GaAlS3 (R3c); PET-OMat-S (machine-learned potential); bulk elastic modulus 89 GPa
Ga6AlIn5As3Sb9 (Cm); PET-OMat-S (machine-learned potential); bulk elastic modulus 43 GPa
SnGa2Cd3O8 (Cm); MACE-MPA-0 (machine-learned potential); bulk elastic modulus 131 GPa
CaMg3Se4 (Pm-3m); DFT (r2SCAN); bulk elastic modulus 62 GPa
NaLiAg6I8 (F-43m); GFN1-xTB (tight binding); bulk elastic modulus 35 GPa
HgTe (F-43m); Stillinger-Weber (force field); bulk elastic modulus 42 GPa; vs lab value: bulk modulus 43 GPa (zincblende)
In3PAs2 (I-4m2); PET-OMat-S (machine-learned potential); bulk elastic modulus 51 GPa
Zn4TeSe2O (P-42m); MACE-MPA-0 (machine-learned potential); bulk elastic modulus 61 GPa
ordered GaAs0.75P0.25 (P-43m); PBE+D3; bulk elastic modulus 73 GPa
TaLu2AsO8 (Cm); MACE-MPA-0 (machine-learned potential); bulk elastic modulus 156 GPa
CoMn3 (Pm-3m); MEAM (force field); bulk elastic modulus 156 GPa
In6Se3Te2S (Cm); PET-OMat-S+D3(BJ) (machine-learned potential); bulk elastic modulus 26 GPa
ordered AlAs0.75P0.25 (Pm); PET-OMAD-S (machine-learned potential); bulk elastic modulus 64 GPa
Mo3TaS6Se2 (Pm); GFN1-xTB (tight binding); bulk elastic modulus 53 GPa
In2Al2AsSb3 (Amm2); PET-OMAD-S (machine-learned potential); bulk elastic modulus 50 GPa
SrBaTe2O6 (Pm); DFT-PBEsol; bulk elastic modulus 51 GPa